Calculated properties

Within ωB97M-V/SMD//B3LYP-D4 with no outer waters, aqueous [Mn(NH2OH)(H2O)5]²⁺ (octahedral, sextet, ligand bound by 1 O on N, protonated at amine N; ligand, in any protonation state: hydroxylamine) is found to have an intrinsic atomic orbital charge on Mn of 1.46 e, an intrinsic atomic orbital charge on the NH2OH ligand of 0.11 e, a mean intrinsic atomic orbital charge per water ligand of 0.09 e, an intrinsic atomic orbital charge on the most positive H of 0.436 e and a spin population on Mn of 4.80.
gaseous RuI3 (10 Pa in 100 Pa of N2) was studied in unimolecular rate theory on CCSD(T)//PBE0-D3(BJ) (remark: the same calculation in ωB97M-V missed its lab check on main-group rates; the program warned about an electronic state; spin-orbit coupling is treated only roughly), where its log10 of an upper bound on the total one-step unimolecular decomposition rate in s⁻¹ (100 °C) equals -7.7, its log10 of an upper bound on the total one-step unimolecular decomposition rate in s⁻¹ (200 °C) equals -3.8, its log10 of an upper bound on the total one-step unimolecular decomposition rate in s⁻¹ (300 °C) equals -1.4, its log10 of an upper bound on the total one-step unimolecular decomposition rate in s⁻¹ (400 °C) equals 0.3 and its temperature at which an upper bound on the total one-step unimolecular decomposition rate reaches 0.01 s⁻¹ equals 270 °C.
An ordered monolayer of the thiol C12H10S (R-SH → RS* + H*, R = biphenyl-4-yl, H* on a surface anion) on TiO2(101) (anatase, clean surface) (packing density 3.45 molecules/nm², 2 per supercell) was studied in BEEF-vdW on rev-vdW-DF2 geometries (remark: this kind of calculation missed its lab check; such changes were mostly too negative; protons moved, so the layer isn't quite the equation's product), where its change in work function on coating (the step in the vacuum level, with no band bending) equals -0.85 eV.
Within HSE06 on r2SCAN+rVV10 geometries, antipolar orthorhombic (Pbca) Hf0.5Zr0.5O2 with Gd on 6.25% of the cation sites and compensating vacancies on 1.56% of the O sites (clamped to the polar phase's (111) plane at +3% biaxial strain, in its own lowest orientation, one quasi-random Hf15Zr15Gd2O63 cell) (remark: not checked against measurements; 4f levels left out) is found to have a computed band gap (counting any defect levels) of 5.45 eV.